Calculations on the aqueous cleavage of the Ga-O bond of Ga(OH)2(H2O)-OGa(OH)2(H2O) (a cluster model of Ga2O3) by acid hydrolysis with H3O⁺ (3 further explicit waters, etchant at 1 mol/L, hydrolysis) with LC-ωPBE-D3(BJ)/SMD//B3LYP-D4 (remark: this method missed its lab check; the change with temperature is unreliable; the metal has fewer neighbors than in many solids, so may react far more easily than its film; the metal may hold too few waters; ωB97M-V's barriers on metals are below measured ones; forms with a further bridge, which can be much lower, were left out) yield a log10 of the Eyring rate per bond in s⁻¹ (160 °C, 1 mol/L of etchant) of 5.8.

With PBEsol ΔSCF on r2SCAN geometries, we obtain for the complex formed by sulfur-site fluorine and sulfur-site oxygen in 2H-molybdenum disulfide (2H polytype, at the measured lattice, charge -1, atom: O with 3 Mo at 1.99 to 2.06 Å and 1 F at 2.55 Å, part of the defect) (remark: such values missed their lab check) a core-level O 1s binding-energy shift (relative to O on S's site at charge 0) of -0.29 eV.

Calculations on an O atom (of a hydroxyl; neighbours Zn at 2.03 Å (which has 4 O), In at 2.22 Å (5 O), Ga at 2.27 Å (5 O); H at 0.975 Å; 0.98 Å from the defect) at interstitial H (charge +1; as a hydroxyl; nearest metals Zn at 2.2 Å, Zn at 2.4 Å, In at 2.6 Å, Zn at 2.6 Å and Ga at 2.9 Å) in non-crystalline In–Ga–Zn oxide with [In]:[Ga]:[Zn] = 1:3:2 with HSE06 on r2SCAN geometries (remark: such values missed their lab check; a learned potential made the glass) yield a quadrupole coupling C_Q of ¹⁷O of -5.88 MHz and a field-gradient asymmetry η of 0.35.

Calculations on the reaction Sr* + F* + HNMe2(g) → Sr(NMe2)* + HF(g) at a top Sr atom (originally bonded to 7 F) on SrF2(111) slab (simulation cell with a 1.29 nm² cross-section parallel to the surface) with RPBE//r2SCAN+rVV10 (remark: not checked against measurements) yield a reaction energy of the ligand's uptake of 2.64 eV.

Calculations on vacancy-assisted beryllium migration in W2C (ditungsten carbide) in #162 (substitutional on the W site, paired with a W vacancy, chemical potentials limited by the elemental phases or spontaneous vacancy formation, competing compounds neglected) with DFT-r2SCAN (remark: this method missed its lab check; diffusion in real samples may be far faster) yield an activation energy of diffusion with equilibrium vacancies (W-rich) of 3.82 eV and an activation energy of diffusion with equilibrium vacancies (C-rich) of 3.77 eV.

Calculations on the elementary step Al(CH2CHCH2)Cl2* + * → Al(CH2CHCH2)Cl* + Cl* on Ni2Al3(10-11) with Al termination with harmonic transition-state theory on rev-vdW-DF2 (remark: this method missed its lab check on barriers) yield a log10 of the forward rate constant in s⁻¹ (200 °C) of 12.0, a log10 of the forward rate constant in s⁻¹ (300 °C) of 12.1, a log10 of the forward rate constant in s⁻¹ (400 °C) of 12.2, a log10 of the backward rate constant in s⁻¹ (300 °C, per site at unit coverages) of 8.4 and a log10 of the reaction probability per collision from the gas (300 °C) of 0.0.

Calculations on Cr migration by the vacancy mechanism in Nb4N3 in I4/mmm (on Nb's site, paired with a vacancy of Nb) with optB86b-vdW on r2SCAN geometries (remark: not checked against measurements) yield a solute-vacancy binding energy (positive if they attract) of 0.09 eV.

Calculations on the band of the Mo-Cl stretch of Cl bonded to Mo (one mode per cell) at the reacting site after the step O-H* + O-MoCl4* → (O)2MoCl3* + HCl (earlier: MoCl5 binds at O-H and loses Cl as HCl) on amorphous SiO2 with 4.1 OH per nm² (1.5 nm² cell) with rev-vdW-DF2 (remark: such values missed their lab check in r2SCAN+rVV10; one small patch, and a learned potential made the glass; another conformer than in r2SCAN+rVV10; the product may have lower forms; less sure, as it couples to atoms that were held) yield a harmonic wavenumber of 384 cm-1.

Calculations on an O atom (bonded to 2 In and 1 Ga; 3.53 Å from the defect) at an O vacancy (charge +2; the missing O was bonded to 2 In and 1 Ga; nearest metals In at 1.6 Å, Ga at 2.6 Å, In at 2.6 Å, Ga at 3.1 Å and Ga at 3.6 Å) in amorphous In-Ga oxide (In:Ga = 1:2) with LAK on r2SCAN geometries (remark: such values missed their lab check; a learned potential made the glass; includes a lasting rearrangement of the glass) yield a quadrupole coupling C_Q of ¹⁷O of 4.86 MHz.

With transition-state theory on PBEsol, we obtain for a V adatom on Hf(0001) (remark: the same calculation in r2SCAN+rVV10 missed its lab check on barriers; only a scale, as the barrier is under 3 kT) a rate per path of hopping in the easiest direction (25 °C) of 1e+12 s⁻¹, a rate per path of hopping in the easiest direction (100 °C) of 1.1e+12 s⁻¹, a rate per path of hopping in the easiest direction (250 °C) of 1.3e+12 s⁻¹ and a rate per path of hopping in the easiest direction (400 °C) of 1.4e+12 s⁻¹.

With optB88-vdW//rev-vdW-DF2, we obtain for the reaction MoO2Cl2* + Si* → MoO2Cl* + SiCl* on Si-terminated Mo3Si(110) precovered with 11.8 O per nm² (1.35 nm² of surface per periodic cell) (remark: the same calculation in rev-vdW-DF2 missed its lab check on clean surfaces' barriers; the surface itself rearranges; the layer rearranges into a higher form than its reference, and a lower one may exist; an adsorbed state may be short-lived; the layer has a lower arrangement that the search missed; the barrier may be too high, as the path starts above the reactants' lowest state) a reverse activation barrier from the separately adsorbed products of 4.56 eV.

Calculations on an extra Sb atom in amorphous Ta50N32O18 (relaxed from the largest voids, mean over sites) with PBEsol on r2SCAN geometries (remark: not checked against measurements; a learned potential made the glass; the glass settled further at some sites) yield a solution energy (against bulk Sb) of 0.86 eV.

With DFT-HSE06, we obtain for the complex formed by zirconium-site tantalum and hydrogen in an interstitial position in baddeleyite (zirconia) (charge +1, spin 1/2, about C1 symmetry, nucleus: H with 1 O at 0.98 Å and 1 Ta at 2.36 Å, part of the defect, 2.36 Å from the atom with the most spin) (remark: this charge is never the stable one) an isotropic ¹H hyperfine coupling a of 19.4 MHz, an axial ¹H hyperfine coupling b (A∥ = a + 2b) of 4.66 MHz, a net spin on the atom (in its Voronoi cell) of 0.020 electrons and a net s spin on the atom (in its PAW sphere) of 0.005 electrons.

With PBEsol (partly with r2SCAN force constants) + T-matrix and Boltzmann transport, we obtain for nickel in an interstitial position in tetragonal rutile tin dioxide (q = +2, S = 2/2, n_def = 1×10²⁰ cm⁻³, without phonon–carrier scattering, orientational average) (remark: the same calculation in r2SCAN missed its lab check on dopants that give free carriers; the defect's scattering is probably a little low; leaves out scattering by the defect's spin or reorientation) a lattice thermal conductivity at 300 K (with only the defect's force-constant change, as if it had no mass) of 28.4 W/(m K).

Calculations on missing O atom near the interface of amorphous ZrO2 with amorphous SiO2 (1.2 angstroms inside the ZrO2 (amorphous) from interface 1) with DFT-r2SCAN (remark: one site in one model; the glass itself may hold the carrier; the defect moves or rebonds away from this site; a lower structure may be missing; the same calculation in HSE06 missed its lab check) yield a transition level above valence band of amorphous ZrO2 (+2/0) of 3.70 eV.

Calculations on interstitial N at the Si core of the basal 90° Shockley partial in SiC in P63mc (4H polytype, Burgers vector 1/3⟨1-100⟩, line along ⟨11-20⟩, glide plane (0001), core structure: glide set, with the single-period reconstruction, one defect per 12.3 Å of line) with DFT-r2SCAN (remark: this method missed its lab check in Si) yield a binding energy to the dislocation (positive if they attract, Fermi level 0.51 eV above the valence band) of 4.12 eV and a binding energy to the dislocation (positive if they attract, Fermi level 2.07 eV above the valence band) of 3.79 eV.

With RPBE//r2SCAN+rVV10, we obtain for Cl-terminated Ge(111) (one Cl per top Ge) with 14.4 O per nm² adsorbed (simulation cell with a 1.25 nm² cross-section parallel to the surface) (remark: a rebuilt layer, which a real surface needn't reach; r2SCAN+rVV10 missed its lab check on level shifts) a shift of the vacuum level from the unmodified surface (against the potential deep in the slab) of -0.12 eV.

Calculations on MgCp2 adsorbed on Si(100)-(2×1), with one F on each dimer atom (molecular adsorption, coverage 0.85 nm⁻²) with r2SCAN+rVV10 yield a net Bader charge on the adsorbate of 0.06 e and a vacuum level shift on adsorption of -0.21 eV.

Calculations on the first transition state in the aqueous cleavage of the Si-O bond of Si(OH)2F-OSi(OH)3 (a cluster model of SiO2) by water (1 further explicit water, in pure water, associative path; at this point: Si-O forms) with B3LYP-D4/C-PCM yield a Si-O distance (bond to the leaving group) of 1.626 Å, a magnitude of the imaginary frequency of 160 cm-1, a Si-O distance (forming bond) of 2.310 Å and an angle between the forming bond and the bond to the leaving group of 85 degrees.

With r2SCAN on HSE06 geometries, we obtain for the complex formed by magnesium-site boron and magnesium-site sodium in periclase (magnesium oxide) (charge +1, spin 1/2, about C1 symmetry, nucleus: Mg with 6 O at 2.02 to 2.15 Å, 2.02 Å from the atom with the most spin) (remark: the sign means little, as η is near 1) a quadrupole coupling eQVzz/h of ²⁵Mg of -3.75 MHz.

With RPBE//rev-vdW-DF2, we obtain for *MoF6 → *MoF5 + *F on CH3*-precovered Mo(110), 3.6 CH3* nm⁻² (1.12 nm² of surface per periodic cell) (remark: it may split as it lands; the saddle is mainly another motion than the bond's breaking; further bonds break past the saddle) an activation barrier from the adsorbed reactant of 0.53 eV.

With HSE06 ΔSCF on HSE06+D3(BJ) geometries, we obtain for an O atom (bonded to 3 Hf at 2.11 to 2.18 Å; 2.3 Å from the defect's centre; 6.3 Å into the amorphous HfO2 from the other interface) at an O vacancy (charge +2; 6.2 Å into the amorphous HfO2 from the interface) in a stack of single-layer WS2 with an amorphous HfO2 overlayer (remark: atoms' shifts narrowly missed their lab check; one small model of the interface; includes a wider rearrangement of the stack) a core-level O 1s binding-energy shift (relative to the same atom without the defect) of -0.38 eV.

Calculations on the complex formed by zinc-site copper and a missing oxygen atom in wurtzite zinc oxide (charge 0, spin 1/2, about Cs symmetry, nucleus: O with 4 Zn at 1.97 to 2.01 Å, 3.12 Å from the atom with the most spin) with r2SCAN on HSE06 geometries (remark: this charge is never the stable one; the sign means little, as η is near 1) yield a quadrupole coupling eQVzz/h of ¹⁷O of -0.92 MHz.

With PBE0-D3(BJ)/SMD//B3LYP-D4, we obtain for the aqueous H2O2 + F⁻ oxidation of the Si–C bond of Si(OH)2F–CH3, a cluster model of low-κ OSG (stepwise oxidation by 1 molar preassociated etchant with 3 added explicit waters) (remark: this method missed its lab check) a Gibbs energy of the reactant complex relative to the separated reactants (25 °C) of -1.8 kJ/mol, a Gibbs energy of the first transition state relative to the separated reactants (Si-O forms and 2 H transfers, 25 °C) of 56.2 kJ/mol, a Gibbs energy of the intermediate relative to the separated reactants (adduct, 25 °C) of 54.4 kJ/mol, a Gibbs energy of the second transition state relative to the separated reactants (C-O forms, Si-C breaks, O-O breaks and H transfer, 25 °C) of 127.3 kJ/mol and a Gibbs energy of the product complex relative to the separated reactants (25 °C) of -325.1 kJ/mol.

Calculations on SiH2Cl2(ads) → SiHCl2(ads) + H(ads) on NiSi2(111) (Si termination, Ni precoverage 15.6 nm⁻²) (1.15 nm² of surface per periodic cell) with r2SCAN+rVV10//rev-vdW-DF2 (remark: the same calculation in rev-vdW-DF2 missed its lab check on clean surfaces' barriers; an adsorbed state may be short-lived; it may split as it lands) yield an activation barrier from the adsorbed reactant of 0.10 eV.

Calculations on the reaction Al* + 3 F* + Zn(C2H5)2(g) → Al vacancy + AlF2(C2H5)(g) + ZnF(C2H5)(g) at a top Al atom (originally bonded to 5 F) on α-AlF3(11-20) (1.39 nm² cell) with RPBE//r2SCAN+rVV10 (remark: r2SCAN+rVV10 missed its lab check on which materials etch) yield an overall reaction energy per atom removed of 2.70 eV.

Calculations on iron in an interstitial position in alpha-quartz germanium dioxide with DD-RSH-CAM (remark: a lower state may be missing; a charge may not be stable; the carriers may be the host's own; this method missed its lab check) yield a highest stable charge of 4 e.

With TASK on r2SCAN+rVV10 geometries, we obtain for the TiN/o-Hf0.5Zr0.5O2/TiN stack in short circuit ((001)-oriented Pca2_1 film, Ti-terminated (111) electrodes) (8 cation planes thick, ordered alloy, rock-salt TiN strained to fit the film, abrupt single-domain model, polarization counted from cubic fluorite, with Hf in place of all the outermost cations at its top interface, polarized away from the top interface) (remark: not checked against measurements; the film became distorted at an interface; the reference film became distorted at an interface) a shift of the top interface's electron barrier from the stoichiometric interface's of -0.11 eV.

With binary-encounter-Bethe (BEB) theory on G0W0 levels//ωB97X-D3(BJ), we obtain for gaseous InH2(PH3) (name: dihydrido(phosphine)indium) (remark: this method missed its lab check) a peak total electron-impact ionization cross section of 10.9 Å².

With HISS, we obtain for amorphous indium tin oxide (In:Sn = 9:1 in atomic ratio) with interstitial hydrogen (realization no. 1 of the 153-atom cell, electron chemical potential at the CBM, atomic reference ½H2) (remark: a learned potential made the glass; not checked against measurements; includes a lasting rearrangement of the glass) a formation energy at the most stable site (charge -1, as a hydroxyl beside two trapped electrons) of 0.35 eV.

With DFT-PBEsol, we obtain for the band of the Ga-O stretch of O bonded to Ga, In and Sn (mixed with the Sn-O stretch of O bonded to Ga, In and Sn; one mode per cell) at the reacting site before the step O-SnMe3* + H2O → O-SnMe2(OH)* + CH4 (earlier: SnMe4 binds at O-H and loses Me as CH4) on amorphous InGaZnO4 slab bearing 6.9 OH per square nanometer of surface (cell covering 1.2 square nanometres) (remark: not checked against measurements; one small patch, and a learned potential made the glass) an infrared intensity (per cell, field normal to the surface) of 84 km/mol.

Calculations on a Si atom (bonded to 3 O at 1.61 to 1.65 Å and 1 Si at 2.37 Å; 1.4 Å from the defect's centre; 4.2 Å into the amorphous SiO2 from the interface) at an O vacancy (charge 0; 4.6 Å into the amorphous SiO2 from the interface) in a stack of amorphous SiO2 with a monoclinic HfO2(001) overlayer with HSE06 ΔSCF (remark: atoms' shifts narrowly missed their lab check; one small model of the interface; the frozen core made Si's shifts 12% too large in test molecules) yield a core-level Si 2p binding-energy shift (relative to the mean line inside the amorphous SiO2 without the defect) of -0.72 eV.